Simulation summary

We ran PBEsol on the band of the C-C stretch of CH bonded to two C and Mg (mixed with the bend of CH bonded to two C and Mg; the higher in wavenumber of 2 such; 2 modes per cell) at the reacting site after the step O-SiMe3* + MgCp2 → O-Mg(C5H5)* + Si(C5H5)Me3 (earlier: SiMe3(NMe2) binds at O-H and loses NMe2 as HNMe2) on OH-terminated α-cristobalite SiO2(101) with 4.9 single Si-OH groups per nm² (cell covering 1.6 square nanometres) (remark: the product may have lower forms) and found that its average length of the bonds undergoing the stretching vibration is 1.422 Å.